HoHg [Pm-3m]; r2SCAN; mean Ho Bader volume 17.8 Å^3; mean Hg Bader volume 31.7 Å^3
LiMoSb₂O₈ [Cmmm, No. 65]; r2SCAN+U; mean Li Bader volume 3.1 Å^3; mean Mo Bader volume 9.3 Å^3; mean Sb Bader volume 9.1 Å^3; mean O Bader volume 13.1 Å^3
TlCeCdBr₆ [P3̄1c, No. 163]; r2SCAN+U; mean Tl Bader volume 34.7 Å^3; mean Ce Bader volume 21.2 Å^3; mean Cd Bader volume 17.3 Å^3; mean Br Bader volume 42.0 Å^3
Ta3V3B4 [Amm2]; r2SCAN; mean Ta Bader volume 13.1 Å^3; mean V Bader volume 10.1 Å^3; mean B Bader volume 10.6 Å^3
Sc₂Pd₆B [P4/mmm, No. 123]; r2SCAN; mean Sc Bader volume 10.4 Å^3; mean Pd Bader volume 18.2 Å^3; mean B Bader volume 6.1 Å^3
SrZn₂AlGe [Imm2, No. 44]; r2SCAN; mean Sr Bader volume 18.7 Å^3; mean Zn Bader volume 19.7 Å^3; mean Al Bader volume 13.4 Å^3; mean Ge Bader volume 28.8 Å^3
Cu6Zn2Ga [C2/m]; r2SCAN; mean Cu Bader volume 12.1 Å^3; mean Zn Bader volume 11.9 Å^3; mean Ga Bader volume 13.5 Å^3
γ-Si3N4 [Fd-3m]; r2SCAN; mean Si Bader volume 3.0 Å^3; mean N Bader volume 12.2 Å^3